ωB97M-V/SMD//B3LYP-D4 run on breaking of the Si-O bond in a cluster model of SiO₂, SiF₃-OSi(OSiH₃)₃, by HF with H₃O⁺ participation in the aqueous phase, 3 additional explicit water molecules, 1 M preassociated etchant, associative pathway (remark: this method missed its lab check) finished: gas-phase electronic contribution to ΔG‡ at 25 °C = -26.7 kJ mol⁻¹, solvation part of ΔG_act (continuum model, T = 25 °C) = -2.2 kJ mol⁻¹, ZPE contribution to ΔG‡ at 25 °C = 14.4 kJ mol⁻¹, thermal enthalpy part of the Gibbs energy barrier at 25 °C = -2.6 kJ mol⁻¹, entropy term (-TΔS) of the free energy barrier at 25 °C = 64.0 kJ mol⁻¹
ωB97M-V/SMD//B3LYP-D4 run on aqueous-phase OH⁻ attack cleaving the B–O linkage of a B(OH)₂-OSi(OH)₃ cluster representing borosilicate glass, explicit solvation by 3 further H2O, 1 mol dm⁻³ etchant, by an associative mechanism (remark: this method missed its lab check) finished: gas-phase electronic contribution to ΔG‡ at 25 °C = 14.3 kJ mol⁻¹, solvation part of ΔG_act (continuum model, T = 25 °C) = 29.9 kJ mol⁻¹, ZPE contribution to ΔG‡ at 25 °C = -0.8 kJ mol⁻¹, thermal enthalpy part of the Gibbs energy barrier at 25 °C = -0.9 kJ mol⁻¹, entropy term (-TΔS) of the free energy barrier at 25 °C = 1.8 kJ mol⁻¹
ωB97M-V/SMD//B3LYP-D4 run on Si–H bond scission by NH₃(aq) in the SiH(SiH₃)₂–H cluster model of Si, with 3 extra water molecules treated explicitly, 1 mol L⁻¹ etchant, direct pathway involving no adduct (remark: this method missed its lab check; rough, as its top isn't a saddle) finished: gas-phase electronic contribution to ΔG‡ at 25 °C = 123.3 kJ mol⁻¹, solvation part of ΔG_act (continuum model, T = 25 °C) = -17.1 kJ mol⁻¹, ZPE contribution to ΔG‡ at 25 °C = 0.8 kJ mol⁻¹, thermal enthalpy part of the Gibbs energy barrier at 25 °C = -4.3 kJ mol⁻¹, entropy term (-TΔS) of the free energy barrier at 25 °C = 60.6 kJ mol⁻¹
ωB97M-V/SMD//B3LYP-D4 run on splitting of the silicon model compound SiH₂(OH)-SiH₂OH at the Si-Si bond by the HF₂⁻ anion in water, explicit solvation by 3 further H2O, 1 mol dm⁻³ etchant, by an associative mechanism (remark: this method missed its lab check) finished: gas-phase electronic contribution to ΔG‡ at 25 °C = -88.7 kJ mol⁻¹, solvation part of ΔG_act (continuum model, T = 25 °C) = 92.2 kJ mol⁻¹, ZPE contribution to ΔG‡ at 25 °C = 9.4 kJ mol⁻¹, thermal enthalpy part of the Gibbs energy barrier at 25 °C = -3.2 kJ mol⁻¹, entropy term (-TΔS) of the free energy barrier at 25 °C = 57.9 kJ mol⁻¹
ωB97M-V/SMD//B3LYP-D4 run on the aqueous cleavage of the Si-O bond of Si(CH3)(OH)2-OSiH3 (a cluster model of a low-k organosilicate) by water (helped by HF), 3 further explicit waters, etchant at 1 mol/L, direct path with no adduct (remark: this method missed its lab check) finished: gas-phase electronic contribution to ΔG‡ at 25 °C = 46.4 kJ mol⁻¹, solvation part of ΔG_act (continuum model, T = 25 °C) = -14.9 kJ mol⁻¹, ZPE contribution to ΔG‡ at 25 °C = 4.4 kJ mol⁻¹, thermal enthalpy part of the Gibbs energy barrier at 25 °C = -5.8 kJ mol⁻¹, entropy term (-TΔS) of the free energy barrier at 25 °C = 66.3 kJ mol⁻¹
ωB97M-V/SMD//B3LYP-D4 run on splitting of the silicon model compound Si(OH)₃-SiH₃ at the Si-Si bond by the HF₂⁻ anion in water, explicit solvation by 4 further H2O, 1 mol dm⁻³ etchant, by an associative mechanism (remark: this method missed its lab check) finished: gas-phase electronic contribution to ΔG‡ at 25 °C = -96.9 kJ mol⁻¹, solvation part of ΔG_act (continuum model, T = 25 °C) = 94.4 kJ mol⁻¹, ZPE contribution to ΔG‡ at 25 °C = 3.1 kJ mol⁻¹, thermal enthalpy part of the Gibbs energy barrier at 25 °C = 0.9 kJ mol⁻¹, entropy term (-TΔS) of the free energy barrier at 25 °C = 48.3 kJ mol⁻¹
ωB97M-V/SMD//B3LYP-D4 run on aqueous cleavage of the Ge-H bond of GeH(GeH3)2-H (a cluster model of germanium) by HF with H3O⁺, 3 extra explicit H2O, [preassociated etchant] = 1 M, direct route, no adduct (remark: this method missed its lab check; ωB97M-V's barriers for Ge and SiGe are far above those from measured etch rates) finished: gas-phase electronic contribution to ΔG‡ at 25 °C = 65.9 kJ mol⁻¹, solvation part of ΔG_act (continuum model, T = 25 °C) = 14.2 kJ mol⁻¹, ZPE contribution to ΔG‡ at 25 °C = -1.2 kJ mol⁻¹, thermal enthalpy part of the Gibbs energy barrier at 25 °C = 2.5 kJ mol⁻¹, entropy term (-TΔS) of the free energy barrier at 25 °C = 50.4 kJ mol⁻¹
ωB97M-V/SMD//B3LYP-D4 run on aqueous cleavage of the Si-O bond of SiF3-OPO(OH)2 (a cluster model of phosphosilicate glass) by F⁻, explicit solvation by 3 further H2O, 1 mol dm⁻³ etchant, by an associative mechanism (remark: this method missed its lab check) finished: gas-phase electronic contribution to ΔG‡ at 25 °C = 52.6 kJ mol⁻¹, solvation part of ΔG_act (continuum model, T = 25 °C) = -3.1 kJ mol⁻¹, ZPE contribution to ΔG‡ at 25 °C = -12.0 kJ mol⁻¹, thermal enthalpy part of the Gibbs energy barrier at 25 °C = -1.2 kJ mol⁻¹, entropy term (-TΔS) of the free energy barrier at 25 °C = 0.8 kJ mol⁻¹
ωB97M-V/SMD//B3LYP-D4 run on aqueous cleavage of the Si-C bond of Si(OH)3-CH2OH (a cluster model of a low-k film, as made or after a plasma) by OH⁻, explicit solvation by 3 further H2O, 1 mol dm⁻³ etchant, by an associative mechanism (remark: this method missed its lab check) finished: gas-phase electronic contribution to ΔG‡ at 25 °C = 97.5 kJ mol⁻¹, solvation part of ΔG_act (continuum model, T = 25 °C) = 16.6 kJ mol⁻¹, ZPE contribution to ΔG‡ at 25 °C = -5.3 kJ mol⁻¹, thermal enthalpy part of the Gibbs energy barrier at 25 °C = -1.1 kJ mol⁻¹, entropy term (-TΔS) of the free energy barrier at 25 °C = 2.6 kJ mol⁻¹
ωB97M-V/SMD//B3LYP-D4 run on reaction of Si(NH₂)F₂-NH₂ (SiN cluster model) with liquid water to break the Si-N bond, 3 additional explicit water molecules, pure water, associative mechanism (remark: this method missed its lab check; ωB97M-V's Si-N barriers are far below those from measured etch rates) finished: gas-phase electronic contribution to ΔG‡ at 25 °C = -15.0 kJ mol⁻¹, solvation part of ΔG_act (continuum model, T = 25 °C) = -4.8 kJ mol⁻¹, ZPE contribution to ΔG‡ at 25 °C = 13.6 kJ mol⁻¹, thermal enthalpy part of the Gibbs energy barrier at 25 °C = -4.9 kJ mol⁻¹, entropy term (-TΔS) of the free energy barrier at 25 °C = 52.2 kJ mol⁻¹
ωB97M-V/SMD//B3LYP-D4 run on aqueous cleavage of the Si-Si bond of Si(OSiH3)(SiH3)(OH)-SiH3 (a cluster model of silicon with oxygen) by OH⁻, explicit solvation by 3 further H2O, 1 mol dm⁻³ etchant, by an associative mechanism (remark: this method missed its lab check) finished: gas-phase electronic contribution to ΔG‡ at 25 °C = 38.5 kJ mol⁻¹, solvation part of ΔG_act (continuum model, T = 25 °C) = 11.2 kJ mol⁻¹, ZPE contribution to ΔG‡ at 25 °C = -7.5 kJ mol⁻¹, thermal enthalpy part of the Gibbs energy barrier at 25 °C = -6.6 kJ mol⁻¹, entropy term (-TΔS) of the free energy barrier at 25 °C = 14.9 kJ mol⁻¹
ωB97M-V/SMD//B3LYP-D4 run on oxidative attack of H₂O₂ on the Si–Ge bond of the Si(OH)₃–GeH₃ cluster model of SiGe in water, 3 additional explicit water molecules, 1 M etchant, stepwise oxidation (remark: this method missed its lab check; ωB97M-V's barriers for Ge and SiGe are far above those from measured etch rates) finished: gas-phase electronic contribution to ΔG‡ at 25 °C = -34.1 kJ mol⁻¹, solvation part of ΔG_act (continuum model, T = 25 °C) = 65.7 kJ mol⁻¹, ZPE contribution to ΔG‡ at 25 °C = 6.1 kJ mol⁻¹, thermal enthalpy part of the Gibbs energy barrier at 25 °C = -5.3 kJ mol⁻¹, entropy term (-TΔS) of the free energy barrier at 25 °C = 63.5 kJ mol⁻¹
ωB97M-V/SMD//B3LYP-D4 run on NH₃-mediated Ga–As bond hydrolysis in Ga(OH)₂(H₂O)–AsH₂ (GaAs cluster model) in water, hydrolysis reaction, 3 additional explicit waters, etchant concentration 1 mol/L (remark: this method missed its lab check; the metal has fewer neighbors than in many solids, so may react far more easily than its film; the metal may hold too few waters; ωB97M-V's barriers on metals are below measured ones) finished: gas-phase electronic contribution to ΔG‡ at 25 °C = 130.4 kJ mol⁻¹, solvation part of ΔG_act (continuum model, T = 25 °C) = -21.0 kJ mol⁻¹, ZPE contribution to ΔG‡ at 25 °C = -18.0 kJ mol⁻¹, thermal enthalpy part of the Gibbs energy barrier at 25 °C = 0.3 kJ mol⁻¹, entropy term (-TΔS) of the free energy barrier at 25 °C = -1.5 kJ mol⁻¹
ωB97M-V/SMD//B3LYP-D4 run on aqueous cleavage of the Si-O bond of Si(OSiH3)2(CH3)-OSiH3 (a cluster model of a low-k organosilicate) by acetic acid, with 3 extra water molecules treated explicitly, 1 mol L⁻¹ etchant, direct pathway involving no adduct (remark: this method missed its lab check) finished: gas-phase electronic contribution to ΔG‡ at 25 °C = 69.6 kJ mol⁻¹, solvation part of ΔG_act (continuum model, T = 25 °C) = -35.0 kJ mol⁻¹, ZPE contribution to ΔG‡ at 25 °C = -0.8 kJ mol⁻¹, thermal enthalpy part of the Gibbs energy barrier at 25 °C = -4.0 kJ mol⁻¹, entropy term (-TΔS) of the free energy barrier at 25 °C = 65.3 kJ mol⁻¹
ωB97M-V/SMD//B3LYP-D4 run on aqueous cleavage of the Si-N bond of Si(OSi(OH)3)(OH)2-NHSiH3 (a cluster model of nitride with silica on it) by OH⁻, explicit solvation by 3 further H2O, 1 mol dm⁻³ etchant, by an associative mechanism (remark: this method missed its lab check; ωB97M-V's Si-N barriers are far below those from measured etch rates) finished: gas-phase electronic contribution to ΔG‡ at 25 °C = 43.6 kJ mol⁻¹, solvation part of ΔG_act (continuum model, T = 25 °C) = 3.6 kJ mol⁻¹, ZPE contribution to ΔG‡ at 25 °C = 0.7 kJ mol⁻¹, thermal enthalpy part of the Gibbs energy barrier at 25 °C = -8.6 kJ mol⁻¹, entropy term (-TΔS) of the free energy barrier at 25 °C = 19.9 kJ mol⁻¹
ωB97M-V/SMD//B3LYP-D4 run on rupture of the silicon–carbon bond of the low-k organosilicate model compound SiF₃-CH₃ by the OH⁻ anion in an aqueous medium, explicit solvation by 6 further H2O, 1 mol dm⁻³ etchant, by an associative mechanism (remark: this method missed its lab check) finished: gas-phase electronic contribution to ΔG‡ at 25 °C = 145.9 kJ mol⁻¹, solvation part of ΔG_act (continuum model, T = 25 °C) = 1.6 kJ mol⁻¹, ZPE contribution to ΔG‡ at 25 °C = -12.5 kJ mol⁻¹, thermal enthalpy part of the Gibbs energy barrier at 25 °C = -2.6 kJ mol⁻¹, entropy term (-TΔS) of the free energy barrier at 25 °C = 6.6 kJ mol⁻¹
ωB97M-V/SMD//B3LYP-D4 run on the aqueous cleavage of the Si-O bond of SiF3-OSi(OH)2F (a cluster model of SiO2) by OH⁻, 3 further explicit waters, etchant at 1 mol/L, associative path (remark: this method missed its lab check) finished: gas-phase electronic contribution to ΔG‡ at 25 °C = 108.4 kJ mol⁻¹, solvation part of ΔG_act (continuum model, T = 25 °C) = -40.2 kJ mol⁻¹, ZPE contribution to ΔG‡ at 25 °C = -8.1 kJ mol⁻¹, thermal enthalpy part of the Gibbs energy barrier at 25 °C = -7.1 kJ mol⁻¹, entropy term (-TΔS) of the free energy barrier at 25 °C = 17.2 kJ mol⁻¹
ωB97M-V/SMD//B3LYP-D4 run on Ge–Si scission in SiGe by F⁻(aq) with NH₄⁺(aq) (cluster model: Ge(SiH₃)(OH)₂-SiH₃), 3 additional explicit water molecules, 1 M preassociated etchant, associative pathway (remark: this method missed its lab check; ωB97M-V's barriers for Ge and SiGe are far above those from measured etch rates) finished: gas-phase electronic contribution to ΔG‡ at 25 °C = 35.1 kJ mol⁻¹, solvation part of ΔG_act (continuum model, T = 25 °C) = 55.2 kJ mol⁻¹, ZPE contribution to ΔG‡ at 25 °C = -9.1 kJ mol⁻¹, thermal enthalpy part of the Gibbs energy barrier at 25 °C = -1.6 kJ mol⁻¹, entropy term (-TΔS) of the free energy barrier at 25 °C = 56.2 kJ mol⁻¹
ωB97M-V/SMD//B3LYP-D4 run on Si-Si scission by H2O(l) (Si model cluster: Si(SiH₃)₂(OH)-SiH₃), no further explicit waters, etchant at 1 mol/L, direct path with no adduct (remark: this method missed its lab check) finished: gas-phase electronic contribution to ΔG‡ at 25 °C = 143.7 kJ mol⁻¹, solvation part of ΔG_act (continuum model, T = 25 °C) = -28.5 kJ mol⁻¹, ZPE contribution to ΔG‡ at 25 °C = 4.6 kJ mol⁻¹, thermal enthalpy part of the Gibbs energy barrier at 25 °C = -3.3 kJ mol⁻¹, entropy term (-TΔS) of the free energy barrier at 25 °C = 29.8 kJ mol⁻¹
ωB97M-V/SMD//B3LYP-D4 run on Ge–Sn bond cleavage in Ge(OH)₃-SnH₃ (a cluster model of GeSn) by HF₂⁻ in aqueous solution, explicit solvation by 3 further H2O, 1 mol dm⁻³ etchant, by an associative mechanism (remark: this method missed its lab check) finished: gas-phase electronic contribution to ΔG‡ at 25 °C = -106.3 kJ mol⁻¹, solvation part of ΔG_act (continuum model, T = 25 °C) = 149.3 kJ mol⁻¹, ZPE contribution to ΔG‡ at 25 °C = 9.0 kJ mol⁻¹, thermal enthalpy part of the Gibbs energy barrier at 25 °C = -3.4 kJ mol⁻¹, entropy term (-TΔS) of the free energy barrier at 25 °C = 61.2 kJ mol⁻¹
ωB97M-V/SMD//B3LYP-D4 run on aqueous-phase Si–H bond breaking induced by F⁻ in the Si(SiH₃)₃–H cluster representing Si, with 3 extra water molecules treated explicitly, 1 mol L⁻¹ etchant, direct pathway involving no adduct (remark: this method missed its lab check) finished: gas-phase electronic contribution to ΔG‡ at 25 °C = 61.4 kJ mol⁻¹, solvation part of ΔG_act (continuum model, T = 25 °C) = 22.2 kJ mol⁻¹, ZPE contribution to ΔG‡ at 25 °C = -6.1 kJ mol⁻¹, thermal enthalpy part of the Gibbs energy barrier at 25 °C = 1.9 kJ mol⁻¹, entropy term (-TΔS) of the free energy barrier at 25 °C = 50.3 kJ mol⁻¹
ωB97M-V/SMD//B3LYP-D4 run on the aqueous cleavage of the Si-N bond of Si(NH2)2F-NHSiH3 (a cluster model of silicon nitride) by H2O2 (keeping its O-O bond), 3 further explicit waters, etchant at 1 mol/L, associative path (remark: this method missed its lab check; probably overstates the barrier, as another protonated group would leave first; ωB97M-V's Si-N barriers are far below those from measured etch rates) finished: gas-phase electronic contribution to ΔG‡ at 25 °C = 71.5 kJ mol⁻¹, solvation part of ΔG_act (continuum model, T = 25 °C) = -18.6 kJ mol⁻¹, ZPE contribution to ΔG‡ at 25 °C = -2.5 kJ mol⁻¹, thermal enthalpy part of the Gibbs energy barrier at 25 °C = -2.5 kJ mol⁻¹, entropy term (-TΔS) of the free energy barrier at 25 °C = 4.7 kJ mol⁻¹
ωB97M-V/SMD//B3LYP-D4 run on Ge–H bond oxidation in GeF₃-H by aqueous HO₂⁻, 3 additional explicit water molecules, 1 M etchant, stepwise oxidation (remark: this method missed its lab check; probably too high, as this functional overestimates saddles with a long O-O bond; ωB97M-V's barriers for Ge and SiGe are far above those from measured etch rates) finished: gas-phase electronic contribution to ΔG‡ at 25 °C = 157.4 kJ mol⁻¹, solvation part of ΔG_act (continuum model, T = 25 °C) = -46.0 kJ mol⁻¹, ZPE contribution to ΔG‡ at 25 °C = -5.2 kJ mol⁻¹, thermal enthalpy part of the Gibbs energy barrier at 25 °C = -4.0 kJ mol⁻¹, entropy term (-TΔS) of the free energy barrier at 25 °C = 10.6 kJ mol⁻¹
ωB97M-V/SMD//B3LYP-D4 run on aqueous cleavage of the Al-O bond of Al(OH)2(H2O)-OSi(OH)3 (a cluster model of a silicate of Al) by oxalic acid, extra explicit waters: 3, etchant: 1 M, path: new group binds to the metal first (remark: this method missed its lab check; the metal has fewer neighbors than in many solids, so may react far more easily than its film; the metal may hold too few waters; ωB97M-V's barriers on metals are below measured ones; forms with a further bridge, which can be much lower, were left out) finished: gas-phase electronic contribution to ΔG‡ at 25 °C = 147.3 kJ mol⁻¹, solvation part of ΔG_act (continuum model, T = 25 °C) = -84.5 kJ mol⁻¹, ZPE contribution to ΔG‡ at 25 °C = -4.9 kJ mol⁻¹, thermal enthalpy part of the Gibbs energy barrier at 25 °C = -0.6 kJ mol⁻¹, entropy term (-TΔS) of the free energy barrier at 25 °C = -0.4 kJ mol⁻¹
ωB97M-V/SMD//B3LYP-D4 run on water-induced Si–O bond scission in aqueous Si(OH)F₂-OSi(OH)₃ (a molecular model of SiO₂), 3 additional explicit water molecules, pure water, associative mechanism (remark: this method missed its lab check) finished: gas-phase electronic contribution to ΔG‡ at 25 °C = 61.2 kJ mol⁻¹, solvation part of ΔG_act (continuum model, T = 25 °C) = -30.0 kJ mol⁻¹, ZPE contribution to ΔG‡ at 25 °C = -1.6 kJ mol⁻¹, thermal enthalpy part of the Gibbs energy barrier at 25 °C = -5.7 kJ mol⁻¹, entropy term (-TΔS) of the free energy barrier at 25 °C = 13.5 kJ mol⁻¹
ωB97M-V/SMD//B3LYP-D4 run on reaction of the HF₂⁻ ion with GeH₂(SiH₃)-H (a cluster model of SiGe) in water that breaks the Ge-H bond, with 3 extra water molecules treated explicitly, 1 mol L⁻¹ etchant, direct pathway involving no adduct (remark: this method missed its lab check; ωB97M-V's barriers for Ge and SiGe are far above those from measured etch rates) finished: gas-phase electronic contribution to ΔG‡ at 25 °C = 47.1 kJ mol⁻¹, solvation part of ΔG_act (continuum model, T = 25 °C) = 36.2 kJ mol⁻¹, ZPE contribution to ΔG‡ at 25 °C = 0.1 kJ mol⁻¹, thermal enthalpy part of the Gibbs energy barrier at 25 °C = 2.4 kJ mol⁻¹, entropy term (-TΔS) of the free energy barrier at 25 °C = 43.8 kJ mol⁻¹
ωB97M-V/SMD//B3LYP-D4 run on Sc–O bond cleavage in Sc(OH)F(H₂O)-OSc(OH)₂(H₂O) (a cluster model of Sc₂O₃) by HF in aqueous solution, extra explicit waters: 3, etchant: 1 M, path: new group binds to the metal first (remark: this method missed its lab check; the metal has fewer neighbors than in many solids, so may react far more easily than its film; the metal may hold too few waters; ωB97M-V's barriers on metals are below measured ones; forms with a further bridge, which can be much lower, were left out) finished: gas-phase electronic contribution to ΔG‡ at 25 °C = 29.5 kJ mol⁻¹, solvation part of ΔG_act (continuum model, T = 25 °C) = 14.1 kJ mol⁻¹, ZPE contribution to ΔG‡ at 25 °C = -0.9 kJ mol⁻¹, thermal enthalpy part of the Gibbs energy barrier at 25 °C = -1.1 kJ mol⁻¹, entropy term (-TΔS) of the free energy barrier at 25 °C = 2.0 kJ mol⁻¹
ωB97M-V/SMD//B3LYP-D4 run on aqueous oxidation of the Si-H bond of Si(OSiH3)3-H (a cluster model of silicon's native oxide) by H2O2 with H3O⁺, multi-step oxidation pathway, 3 extra explicit waters, 1 mol L⁻¹ pre-associated etchant (remark: this method missed its lab check) finished: gas-phase electronic contribution to ΔG‡ at 25 °C = 57.3 kJ mol⁻¹, solvation part of ΔG_act (continuum model, T = 25 °C) = 16.3 kJ mol⁻¹, ZPE contribution to ΔG‡ at 25 °C = -4.9 kJ mol⁻¹, thermal enthalpy part of the Gibbs energy barrier at 25 °C = 0.3 kJ mol⁻¹, entropy term (-TΔS) of the free energy barrier at 25 °C = 53.7 kJ mol⁻¹
ωB97M-V/SMD//B3LYP-D4 run on Ge–Si bond cleavage in GeH₂(SiH₃)-SiH₃ (a cluster model of SiGe) by HF₂⁻ in aqueous solution, with 3 extra water molecules treated explicitly, 1 mol L⁻¹ etchant, direct pathway involving no adduct (remark: this method missed its lab check; ωB97M-V's barriers for Ge and SiGe are far above those from measured etch rates) finished: gas-phase electronic contribution to ΔG‡ at 25 °C = 54.5 kJ mol⁻¹, solvation part of ΔG_act (continuum model, T = 25 °C) = 60.6 kJ mol⁻¹, ZPE contribution to ΔG‡ at 25 °C = -3.4 kJ mol⁻¹, thermal enthalpy part of the Gibbs energy barrier at 25 °C = 3.7 kJ mol⁻¹, entropy term (-TΔS) of the free energy barrier at 25 °C = 44.2 kJ mol⁻¹
ωB97M-V/SMD//B3LYP-D4 run on the aqueous cleavage of the Ge-H bond of GeH(GeH3)2-H (a cluster model of germanium) by water (helped by NH3), 3 further explicit waters, etchant at 1 mol/L, direct path with no adduct (remark: this method missed its lab check; ωB97M-V's barriers for Ge and SiGe are far above those from measured etch rates) finished: gas-phase electronic contribution to ΔG‡ at 25 °C = 100.9 kJ mol⁻¹, solvation part of ΔG_act (continuum model, T = 25 °C) = 6.5 kJ mol⁻¹, ZPE contribution to ΔG‡ at 25 °C = -9.1 kJ mol⁻¹, thermal enthalpy part of the Gibbs energy barrier at 25 °C = 2.3 kJ mol⁻¹, entropy term (-TΔS) of the free energy barrier at 25 °C = 48.4 kJ mol⁻¹
ωB97M-V/SMD//B3LYP-D4 run on Si–C bond cleavage in the SiC or SiCO cluster model Si(OH)₂F-CH₂SiH₃ by OH⁻ in aqueous solution, explicit solvation by 3 further H2O, 1 mol dm⁻³ etchant, by an associative mechanism (remark: this method missed its lab check) finished: gas-phase electronic contribution to ΔG‡ at 25 °C = 103.4 kJ mol⁻¹, solvation part of ΔG_act (continuum model, T = 25 °C) = 14.5 kJ mol⁻¹, ZPE contribution to ΔG‡ at 25 °C = -6.2 kJ mol⁻¹, thermal enthalpy part of the Gibbs energy barrier at 25 °C = -2.3 kJ mol⁻¹, entropy term (-TΔS) of the free energy barrier at 25 °C = 5.7 kJ mol⁻¹
ωB97M-V/SMD//B3LYP-D4 run on the aqueous cleavage of the Si-O bond of Si(CH3)3-OSi(CH3)3 by water, 3 further explicit waters, in pure water, direct path with no adduct (remark: this method missed its lab check) finished: gas-phase electronic contribution to ΔG‡ at 25 °C = 134.2 kJ mol⁻¹, solvation part of ΔG_act (continuum model, T = 25 °C) = -24.6 kJ mol⁻¹, ZPE contribution to ΔG‡ at 25 °C = 1.2 kJ mol⁻¹, thermal enthalpy part of the Gibbs energy barrier at 25 °C = -5.7 kJ mol⁻¹, entropy term (-TΔS) of the free energy barrier at 25 °C = 57.7 kJ mol⁻¹